First-principles data

With PBE, we obtain for the (110) face of fluorite-type NiSi₂ (5.7 Å slab) a work function of 4.9 eV. Experimentally, NiSi2 (Fm-3m) has a work function of 5.03 eV. Calculations on a sheet of LaYC2I2 [Cm] (2 layers) with PBE+D3(BJ) (remark: doubtful) yield a work function of 4.6 eV. Calculations on the (0001) face of LiAg₂ [P3̄m1, trigonal] (13.7 Å slab) with PBE yield a work function of 4.0 eV. Calculations on a sheet of WMoTe₄ [Pmn2₁, orthorhombic] (2-layer slab) with PBE+D3(BJ) yield a work function of 4.4 eV. With WC, we obtain for a (110) film of KHg2 (about 9 Å thick) a work function of 2.8 eV. Calculations on the (110) face of TaTe₄ [P4/mcc, tetragonal] (13.8 Å slab) with PBEsol yield a work function of 4.0 eV. With r²SCAN+D3(BJ), we obtain for a sheet of TaIrTe4 [Pmn21] (2 layers) a work function of 4.5 eV. Calculations on the (110) face of ZrTiN₂ [P4/mmm, tetragonal] (6.7 Å slab) with r2SCAN yield a work function of 2.3 eV. Calculations on a sheet of ScNbS₂Se₂ [C2/m, monoclinic] (2-layer slab) with vdW-DF-C09 yield a work function of 5.8 eV. Calculations on a (110) film of MgAg2La (about 10 Å thick (on the ordered crystal's own axes)) with PBE yield a work function of 2.7 eV. With r²SCAN+D3(BJ)-ATM, we obtain for the (110) face of TaNbSe₈ [P422, tetragonal] (8.3 Å slab) a work function of 4.1 eV. With revPBE, we obtain for the (110) surface of NbP [I41md] (10.6 Å film) a work function of 3.7 eV.